Pt2Ag3 in R-3m, no. 166
functional: DFT (r2SCAN)
shear modulus: 53 GPa
Young's modulus: 143 GPa

Cs5As3O10 in C2/c, no. 15
functional: DD-r²SCANH with spin-orbit coupling
excess of the least direct gap over the band gap by DD-r2SCANH: 0.00 eV

CaScO2 in R-3m, no. 166, (10-17) surface
functional: DFT (r2SCAN)
surface energy: 0.84 J/m²

Tl2CuVSe4 in P2/c, no. 13
functional: r²SCAN+rVV10
shear modulus: 9 GPa
Young's modulus: 25 GPa

NaZrInB in P-3m1
functional: r²SCAN+rVV10
net moment: 0.00 μB per atom

Ta22TlGa5SnC16 in P3m1, no. 156
functional: DFT (r2SCAN)
density: 13.53 g/cm³
energy above competing phases: 33 meV/atom
cohesive energy: 7.63 eV/atom
states at Fermi level: 0.25 per eV per atom

Sc2Nb2AlC2Cl in P63/mmc, (0001) surface
functional: RPBE
adsorption energy of H by RPBE: -1.11 eV

NiTcAsO7 in P-3, no. 147
functional: r²SCAN+U+rVV10
energy of formation: -1.44 eV per atom

Sb(SeO3)F3 in R-3m, no. 166, (0001) surface
functional: r²SCAN+rVV10
surface energy: 0.08 J/m²

Sc2ZrNi4Si4 in Immm, no. 71
functional: DFT (r2SCAN)
volume: 14.0 Å³ per atom

SrBi2S4 in Pnma, no. 62
functional: hybrid DFT (HSE06)
energy of formation: -0.92 eV per atom

Ag47BiS24 in Amm2, no. 38
functional: r²SCANh
energy above competing phases: 22 meV/atom

Zr5Al13Ge2 in I-4, no. 82
functional: DFT (r2SCAN)
bulk modulus: 110 GPa

BaPt2Au3 in P6/mmm, no. 191, (21-32) surface
functional: DFT (r2SCAN)
surface energy: 1.11 J/m²

Zn2TiO4 in Imma, no. 74, H_{i} center
functional: derived from the study of a defect (r²SCAN, against HSE06's band edges), and from the study of self-trapping (r²SCAN, with the carrier's self-interaction removed)
cost of replacing a hole by a proton: -0.86 eV

Mg13AlTe7Se7 in R3
functional: HSEsol
energy of formation: -1.11 eV per atom

BiV3O9 in C2221, no. 20
functional: hybrid DFT (HSE06)
calculated least direct gap: 4.01 eV
calculated band gap with spin-orbit coupling: 3.76 eV

Sr3Cu2Mo4O16 in P1, no. 1
functional: r²SCAN+U
density: 4.79 g/cm³
energy above competing phases: 62 meV/atom

CaMgPCl in P-3m1, no. 164
functional: hybrid DFT (HSE06)
volume: 25.8 Å³ per atom

Ti8C3N4 in P1
functional: DFT (r2SCAN)
energy of formation: -1.53 eV per atom

Ni4Zn3Ge in C2/m, no. 12
functional: DFT (r2SCAN)
shear modulus: 42 GPa
Young's modulus: 115 GPa

Ni2GaSi2 in I4/mmm, (001) surface, no spin
functional: DFT (r2SCAN)
surface energy: 0.70 J/m²

Cd6Si2As5I5 in C2, no. 5
functional: r²SCAN+rVV10
bulk modulus: 33 GPa

La7Mn7TaO24 in R3
functional: hybrid DFT (HSE06)
volume: 12.2 Å³ per atom